Calculated properties

compound, space group, method, remark, energy relative to the P63/m phase [meV atom⁻¹]
cubic trigermanium tetranitride (Ge3N4), I-43d, r²SCAN+D3(BJ), doubtful: it includes the strain energy of another functional's geometry, 47.31
γ-trisilicon tetranitride, -, PET-OMAD-S+D3(BJ) (machine-learned potential), -, 20.00